{"formula": "PtZn4Ag4 intermetallic", "sg": "Cm", "xc": "PET-OMat-S (machine-learned potential)", "elastic Debye temperature [K]": 194.7}
{"formula": "Sr2CaMg3", "sg": "P4/mmm", "case": "(110) surface, 8.6 Å film", "xc": "HSEsol", "calculated band gap [eV]": 0.00}
{"formula": "layered NbLiO2", "case": "calcium atom occupying a niobium lattice site, 1 of 8 replaced", "xc": "PBEsol", "remark": "doubtful: the moment doesn't fit the electron count, so bands are partly filled on this k-mesh", "net spin moment of the cell [μB]": 0.875, "largest spin moment on one atom [μB]": 0.127}
{"formula": "Au2Zn2In intermetallic", "sg": "P4/mbm", "xc": "PET-OMat-S (machine-learned potential)", "remark": "without LO-TO splitting", "highest zone-center phonon [cm-1]": 164}
{"formula": "europium carbide (EuC2)", "sg": "I4/mmm", "case": "neutral oxygen interstitial, calculated in a cell of 24 atoms", "xc": "PBEsol", "largest shift of a host atom [Å]": 0.439}
{"formula": "Ba2MoO4", "sg": "I4/mmm", "case": "(001) surface, 20.2 Å film", "xc": "LDA", "remark": "doubtful: it includes the strain energy of another functional's geometry", "surface energy [J/m2]": 0.60}
{"formula": "Cu2NiAsS4", "sg": "I-42m", "case": "Co substituting for Cu, 1 in 8", "xc": "SevenNet-l3i5 (machine-learned potential)", "substitution energy [eV]": -0.15}
{"formula": "UBiTe", "sg": "P4/nmm", "case": "(100) surface, 10.9 Å film", "xc": "PBEsol", "density of states within about 0.2 eV of the Fermi level [states/eV per atom]": 2.451, "spin polarisation near the Fermi level [%]": 95.83, "largest spin moment on one atom [μB]": 2.417}